DFT results

Q: What does r²SCAN give for Au2 Ca2 Cu3 (C2/m)?
A: The average distance from the Cu site to its first coordination shell is 2.919 Å.